{"compound": "AgCu2Al", "space_group": "P4/mmm", "method": "PBEsol", "DOS near EF (about ±0.2 eV) [states/eV per atom]": 0.281, "average vF [10⁵ m/s]": 10.67, "shear modulus (VRH average) [GPa]": 40.16, "E_Hill [GPa]": 109.8, "elastic stiffness c11 [GPa]": 182.8, "elastic stiffness c12 [GPa]": 92.38}
{"compound": "cubic Ba2Au", "space_group": "Fm-3m, No. 225", "method": "OFR2", "DOS near EF (about ±0.2 eV) [states/eV per atom]": 1.205, "average vF [10⁵ m/s]": 3.784}